DFT results

At the r2SCAN meta-GGA level, La12Co6Al (space group Im-3, No. 204) shows a net magnetization of 0.016 T and a spin polarization at EF of -8 %.

At the r²SCAN+U level, MoP2O7 (space group C2/c, No. 15) shows a net magnetization of 0.19 T.

At the r2SCAN meta-GGA level, RhSn4S8 (space group R-3m, No. 166) shows a net magnetization of 0.026 T and a spin polarization at EF of 11 %.

According to r²SCAN+U, K3Cu2FeCl9 (space group P-3m1, No. 164) has a net magnetization of 0.13 T and a spin polarization at EF of 100 %.

According to r2SCAN meta-GGA, MnNiRuZn (space group P4mm) has a net magnetization of 0.80 T and a spin polarization at EF of 58 %.

At the r2SCAN meta-GGA level, Co12Ni17 (space group I-43m, No. 217) shows a net magnetization of 1.27 T and a spin polarization at EF of -67 %.

According to r2SCAN meta-GGA, Sc7Ni2S2 (space group Imm2, No. 44) has a net magnetization of 0.034 T and a spin polarization at EF of 9 %.

At the r²SCAN+U level, CaEu3V4O12 (space group Pm, No. 6) shows a net magnetization of 0.34 T and a spin polarization at EF of 31 %.

At the r2SCAN meta-GGA level, Zr3Fe8Ga (space group P3m1, No. 156) shows a net magnetization of 1.03 T and a spin polarization at EF of -26 %.

At the r²SCAN+U level, CrRhGeO6 (space group P4_2nm, No. 102) shows a net magnetization of 0.13 T and a spin polarization at EF of 100 %.

At the r2SCAN meta-GGA level, Sc6MnGa5 (space group Immm) shows a net magnetization of 0.12 T and a spin polarization at EF of -26 %.

At the r²SCAN+U level, Cu6RhF12 (space group R-3) shows a net magnetization of 0.16 T and a spin polarization at EF of -100 %.

According to r²SCAN+U, Li2MnCl6 (space group P2_1/c, No. 14) has a net magnetization of 0.18 T.

According to r²SCAN+U, C-type diplutonium trioxide has a net magnetization of 1.38 T.

According to r²SCAN+U, Ba2Fe2AlF11 (space group P3_2, No. 145) has a net magnetization of 0.14 T.

According to r2SCAN meta-GGA, YMgSi (space group P-62m, No. 189) has a net magnetization of 0.16 T and a spin polarization at EF of 6 %.

According to r2SCAN meta-GGA, Ag6(AsF6)F6 (space group R-3, No. 148) has a net magnetization of 0.040 T and a spin polarization at EF of -92 %.

At the r²SCAN+rVV10 level, Cs2AgGdCl6 (space group Fm-3m, No. 225) shows a net magnetization of 0.27 T.

According to r²SCAN+rVV10, C2H12F6N2O6P2U2 (space group P-1, No. 2) has a net magnetization of 0.15 T.

According to r²SCAN+U, KV6O11 (space group P2_1, No. 4) has a net magnetization of 0.55 T.

According to r2SCAN meta-GGA, Ti2NbFe (space group P4/mmm, No. 123) has a net magnetization of 0.052 T and a spin polarization at EF of 13 %.

According to r2SCAN meta-GGA, Y2V4Si3C3 (space group C2/c, No. 15) has a net magnetization of 0.042 T and a spin polarization at EF of 2 %.

According to r2SCAN meta-GGA, RuTaO4 (space group I4_1md, No. 109) has a net magnetization of 0.17 T and a spin polarization at EF of -100 %.

At the r2SCAN meta-GGA level, NbNiZn2 (space group P4/mmm, No. 123) shows a net magnetization of 0.028 T and a spin polarization at EF of -2 %.

At the r²SCAN+U level, CaCr3(BO3)4 (space group R32) shows a net magnetization of 0.49 T and a spin polarization at EF of 100 %.

According to r2SCAN meta-GGA, La4Sn2As (space group I-42d, No. 122) has a net magnetization of 0.036 T and a spin polarization at EF of 28 %.

According to r²SCAN+rVV10, Y6SnSb2 (space group P-62m, No. 189) has a net magnetization of 0.20 T and a spin polarization at EF of -34 %.

According to r²SCAN+rVV10, C24H24CuN6O14S2 (space group P-1) has a net magnetization of 0.017 T.

At the r²SCAN+rVV10 level, NaLiNbBr6 (space group P-31c, No. 163) shows a net magnetization of 0.047 T.

At the r2SCAN meta-GGA level, Cr3RhAs4 (space group P2/m, No. 10) shows a net magnetization of 0.31 T and a spin polarization at EF of 66 %.

At the r²SCAN+rVV10 level, Fr2LiGdI6 (space group Fm-3m) shows a net magnetization of 0.19 T.

According to r2SCAN meta-GGA, Ni4IrPt3 (space group C2/m, No. 12) has a net magnetization of 0.61 T and a spin polarization at EF of -51 %.